| Compound | System | Theory | Shortest nonbonded distance from adsorbate H to surface H [Å] |
|---|---|---|---|
| SiH(NMe2)3 adsorbed on Si(100)-(2×1), with one H on each dimer atom | non-dissociative adsorption, θ = 0.85 nm⁻² | r2SCAN+rVV10 | 2.20 |